Simulation summary

wurtzite zinc oxide [P6_3mc], nitrogen substitutional on oxygen (N_O), charge +2, spin 1/2, about Cs symmetry, nucleus: Zn with 2 O at 1.91 Å, 1 N at 1.93 Å and 2 Zn at 2.75 Å, 1.93 Å from the atom with the most spin / PBEsol on HSE06 geometries (remark: this charge is never the stable one; the isotropic part lacks core polarization) / a_iso(⁶⁷Zn) -18.4 MHz / Zn-67 anisotropic HFCC A_dip (A∥ = A_iso + 2A_dip) -1.39 MHz